{"formula": "HfRh2Ga", "sg": "I4/mmm", "case": "neutral vacancy on the hafnium sublattice (V_Hf), 32-atom supercell, elemental reference states", "xc": "PBEsol", "formation energy E_f [eV]": 3.75}
{"formula": "Sc12ZrIn3", "sg": "P4/mmm", "case": "substitutional gallium on the indium site (Ga_In) (site 2 of 2), site fraction 1/6", "xc": "PBEsol", "substitution energy E_sub [eV]": 0.02}
{"formula": "InAl6Sb7", "sg": "R3m", "case": "substitutional silicon on the antimony site (Si_Sb) (site 2 of 7), doped with 3.57% silicon", "xc": "r2SCAN", "unit-cell edge length a [Å]": 4.386, "lattice parameter c [Å]": 75.56, "doped-site bond distance d_avg, averaged over the 4 nearest neighbours [Å]": 2.480, "volume change per atom [%]": -0.896}
{"formula": "Ga5BAs6", "sg": "Pm", "xc": "HSE06", "median photon energy of the optical transitions [eV]": 4.965}
{"formula": "Ni3AuC", "sg": "R-3m", "xc": "SevenNet-0 (machine-learned potential)", "average volume per atom [Å³/atom]": 11.4}
{"formula": "Zn8Te3Se5", "sg": "Cm", "xc": "PET-MAD-S 1.6+D3(BJ) (machine-learned potential)", "modulus of rigidity (Hill average) [GPa]": 17.57, "VRH Young's modulus [GPa]": 44.41, "maximum zone-centre phonon frequency ω_max of the modelled cell [cm^-1]": 220.6, "excess enthalpy over a mechanical mixture of R-3m ZnTe and R-3m ZnSe [meV/atom]": 9.630, "VRH Poisson's ratio": 0.264}
{"formula": "Ta2SnSe4", "sg": "Imm2", "xc": "HSE06", "remark": "doubtful: it includes the strain energy of another functional's geometry", "E_f [eV atom⁻¹]": -0.79}
{"formula": "Sc3PtGa5", "sg": "P-62m", "case": "(10-10) surface, 17.2 Å film", "xc": "PBEsol", "surface energy σ [J/m2]": 1.64}
{"formula": "Ca9In4", "sg": "I4/m", "case": "(101) surface plane, film thickness 4.9 Å", "xc": "r2SCAN", "workfunction [eV]": 2.65}
{"formula": "MgZn2F6", "sg": "P-31m", "case": "(10-10) surface plane, film thickness 13.3 Å", "xc": "HSEsol", "CBM depth below vacuum [eV]": 2.72}
{"formula": "Mn3Fe2Si3", "sg": "P63/mcm", "xc": "HSE06", "density of states N(E) averaged over approximately E_F ± 0.4 eV [states/eV per atom]": 0.268, "spin polarization near the Fermi level [%]": -37.07, "maximum local spin moment [μ_B]": 3.707}
{"formula": "Cu2ZrTe3", "sg": "C2/m", "case": "(001) surface plane, film thickness 7.1 Å", "xc": "PBEsol", "surface energy σ [J/m2]": 0.40}
{"formula": "SrCa2Cu3O6", "sg": "C2/m", "xc": "rev-vdW-DF2", "remark": "doubtful: it includes the strain energy of another functional's geometry", "E_f [eV atom⁻¹]": -1.96}
{"formula": "NbMoS4", "case": "2D form, +4% in-plane biaxial strain", "xc": "optB86b-vdW", "density of states N(E) averaged over approximately E_F ± 0.4 eV [states/eV per atom]": 0.513}
{"formula": "MgGa2Se2Te2", "sg": "P1", "xc": "PBEsol", "direction-averaged optical dielectric constant": 8.158, "static refractive index n(0) averaged over directions": 2.856}
{"formula": "BaVN3", "sg": "Cmcm", "xc": "PET-OMat-S (machine-learned potential)", "average volume per atom [Å³/atom]": 16.1}